With r²SCAN, we obtain for CSi₂Ti₂V₂ in No. 8 a mean distance from C to its 6 nearest neighbours of 2.044 Å and a mean distance from Si to its 6 nearest neighbours of 2.662 Å.
Calculations on C₃CrMoNW₂ in No. 1 with PBEsol yield a mean distance from C to its 6 nearest neighbours of 2.149 Å.
Calculations on CSSc₆Zn₂ in No. 12 with r²SCAN yield a mean distance from C to its 6 nearest neighbours of 2.299 Å and a mean distance from S to its 6 nearest neighbours of 2.519 Å.
Calculations on C₅Hf₄MoNNb in No. 1 with r²SCAN yield a mean distance from C to its 6 nearest neighbours of 2.273 Å.